When MoO₆V₃ in R3 is calculated with PET-OMat-S (machine-learned potential) (remark: doubtful: it relaxed to a cell whose proportions differ from the given one's by over 8%), the cell volume per atom is 11 Å3/atom.
We ran RPBE on Pd3AuBiSn in P3m1 and found that its cell volume per atom is 19 Å3/atom.